[HSE (33% exact exchange) defect energies in mass action] GaAs, doped with 10^19.25 cm⁻³ Be, grown at 550 °C with anion share 0.52 and 10^−1 bar of hydrogen, annealed at 550 °C (remark: in holes, at the solubility limit): log10 of the doping limit per cm³ = 19.46
[effective-mass theory with HSE06 parameters and dopant level, in ionisation statistics] GaAs (dopant: Ge, doping level: 1×10¹⁴/cm³, strain: +0.3%): freeze-out temperature = 46.3 K
[RPBE] LaPtSi (space group No. 109), (112) slab: energy of N2's fragments side by side in RPBE = -0.87 eV
[DFT (r2SCAN)] La5PRh4 (space group No. 71): formation energy = -0.93 eV/atom